## ordered Al0.5Ga0.5P (#156)
GGA-PBE results
VRH shear modulus G: 47.93 GPa
Hill-averaged Young's modulus: 119.8 GPa
c11: 149.9 GPa
c12: 51.34 GPa
c13: 35.54 GPa

## ordered AlIn0.5Ga0.5O3 (#164)
GGA-PBE results
calculated band gap: 2.47 eV